calcium lanthanum silicide (CaLaSi2) in Cmcm | DFT (PBEsol) | compression modulus: 58 GPa
Ta8V3Mo intermetallic in I4mm | MACE-MPA-0 (machine-learned potential) | compression modulus: 203 GPa
MoPt2Cu intermetallic in P4/mmm | PET-OMat-S (machine-learned potential) | compression modulus: 208 GPa
CrPS4 in C2/m | rVV10 | compression modulus: 34 GPa
CsK2Au2 intermetallic in Cmc21 | PET-MAD-S 1.6 (machine-learned potential) | compression modulus: 13 GPa
FePd2Mn3Ni9 in Imm2 | PET-OMat-S (machine-learned potential) | compression modulus: 158 GPa
Sc2AsS in R-3m | SevenNet-0 (machine-learned potential) | compression modulus: 77 GPa
Hf5Co4Pd in P4/mmm | PET-OMat-S (machine-learned potential) | compression modulus: 145 GPa